compound & symmetry & theory & result \\
\hline
Cd₅ZnSe₂Te₄ & P3m1, no. 156 & PET-OMAD-S (machine-learned potential) & shear modulus (Hill average) 14.55 GPa; Young's modulus (Hill average) 39.33 GPa; elastic constant C11 67.36 GPa; elastic constant C12 33.90 GPa; elastic constant C13 30.41 GPa; elastic constant C33 74.23 GPa \\
InPO4 & I41/amd & PET-OMAD-S (machine-learned potential) & shear modulus (Hill average) 62.33 GPa; Young's modulus (Hill average) 164.1 GPa; elastic constant C11 236.1 GPa; elastic constant C12 41.32 GPa; elastic constant C13 125.6 GPa; elastic constant C33 384.4 GPa \\
ordered Ba₁.₅Sr₀.₅SnTe₃ & Cm, no. 8 & DFT-PBEsol & shear modulus (Hill average) 19.04 GPa; Young's modulus (Hill average) 48.49 GPa; highest zone-centre vibration of the computed cell 134.9 cm⁻¹; energy of mixing from Ba2SnTe3 and Sr2SnTe3 in the P-3m1 structure 2.025 meV/atom; Poisson's ratio (Hill average) 0.273; longitudinal speed of sound in a polycrystal 3.314 km/s \\
In₄NP₂As & Pm, no. 6 & PET-MAD-S 1.6 (machine-learned potential) & shear modulus (Hill average) 32.64 GPa; Young's modulus (Hill average) 85.20 GPa; Poisson's ratio (Hill average) 0.305; Vickers hardness (empirical estimate) 4.929 GPa; longitudinal speed of sound in a polycrystal 4.633 km/s; transverse speed of sound in a polycrystal 2.454 km/s \\
Ta₂WVP₄ & P-6m2, no. 187 & SevenNet-l3i5 (machine-learned potential) & shear modulus (Hill average) 104.8 GPa; Young's modulus (Hill average) 271.9 GPa; elastic constant C11 293.8 GPa; elastic constant C12 134.4 GPa; elastic constant C13 194.5 GPa; elastic constant C33 478.1 GPa \\
ordered InSe₀.₅S₂.₅ & P1, no. 1 & rVV10 & shear modulus (Hill average) 9.45 GPa; Young's modulus (Hill average) 24.79 GPa; highest zone-centre vibration of the computed cell 435.3 cm⁻¹; energy of mixing from InSe3 and InS3 in the P1 structure -4.037 meV/atom; Poisson's ratio (Hill average) 0.312 \\
Ti₂Hf₅C₇ & R3m, no. 160 & PET-OMat-S+D3(BJ) (machine-learned potential) & shear modulus (Hill average) 36.34 GPa; Young's modulus (Hill average) 101.0 GPa; elastic constant C11 219.5 GPa; elastic constant C12 170.6 GPa; elastic constant C13 130.6 GPa; elastic constant C33 146.3 GPa \\
ordered Al₀.₂₅In₀.₇₅Se & Pm-3m, no. 221 & MACE-MPA-0 (machine-learned potential) & shear modulus (Hill average) 18.18 GPa; Young's modulus (Hill average) 46.08 GPa; highest zone-centre vibration of the computed cell 139.5 cm⁻¹; Poisson's ratio (Hill average) 0.267; longitudinal speed of sound in a polycrystal 3.156 km/s; transverse speed of sound in a polycrystal 1.779 km/s \\